Within PBEsol on rescaled r²SCAN geometries, Br bound to the W vacancy in hexagonal tungsten carbide (WC) (space group P6̄m2) (remark: not checked against measurements; the small cell strains the interstitial, raising its energy) is found to have a log₁₀ cv for 50% Br trapping at 100 °C (cv in vacancies per host atom) of -111.6, a log₁₀ cv for 50% Br trapping at 400 °C (cv in vacancies per host atom) of -62.3 and a log₁₀ cv for 50% Br trapping at 800 °C (cv in vacancies per host atom) of -39.4.